Task: estimate the r²SCAN+rVV10 with HSE06 band edges result for a cubic MgS(100)/cubic MgAl₂O₄(100) stack.
Answer: valence band offset ΔE_v (positive if lower in MgAl₂O₄) 2.50 eV and conduction band offset ΔE_c (positive if lower in MgAl₂O₄) -0.940 eV

Task: estimate the r²SCAN+rVV10 result for SnO/BiOBr bilayer.
Answer: E_b 9.88 meV Å⁻², interlayer distance d 3.79 Å and interface dipole (ID) 0.0401 eV